DFT results

Zr2Ru3NiSiGe2 (Pm); r2SCAN; mean distance from Si to its 9 nearest neighbours: 2.581 Å; mean distance from Ge to its 9 nearest neighbours: 2.653 Å
orthorhombic ordered ZrIrSi₀.₅Ge₀.₅ (No. 31); r2SCAN; mean distance from Si to its 9 nearest neighbours: 2.662 Å
monoclinic ordered ScNbFeSi₁.₅Ge₀.₅ (No. 8); r2SCAN; mean distance from Si to its 9 nearest neighbours: 2.644 Å; mean distance from Ge to its 9 nearest neighbours: 2.573 Å